Computed values

Task: estimate the r²SCAN result for Mg4V3O14As [Cm].
Answer: V/N 12.0 A^3/atom

Q: What does r²SCAN give for Mn2SrN2 [I4/mmm]?
A: The DOS effective mass of electrons mde is 0.30 m₀, the electron effective mass in the lightest direction is 0.32 m₀, the maximum directional electron effective mass is 0.33 m₀, the splitting between the lowest and next conduction bands at the conduction band minimum is 0.57 eV, the hole density-of-states effective mass is 1.86 m₀ and the mh* along the lightest direction is 1.16 m₀.